formula	symmetry	theory	result
monoclinic BaSrCoO4	P21/m, No. 11	r2SCAN+U	Bader volume averaged over Ba sites 25.0 Å³; Bader volume averaged over Sr sites 16.7 Å³; Bader volume averaged over Co sites 8.7 Å³; Bader volume averaged over O sites 16.7 Å³
rhombohedral In3CrF6	R-3, No. 148	r2SCAN+U	CBM effective mass 0.80 m_0
triclinic C12H18CdN10O10P2	P-1, No. 2	r2SCAN+SOC	valence-band spin-splitting energy 0.00 meV; linear spin-splitting coefficient for holes 0.00 eV Å; conduction-band spin splitting 0.00 meV; conduction-band spin-splitting coefficient α 0.00 eV Å
orthorhombic GaPu3S6	Cmc21, No. 36	r²SCAN	Ga–S nearest-neighbor distance 2.27 angstrom; Pu–S nearest-neighbor distance 2.72 angstrom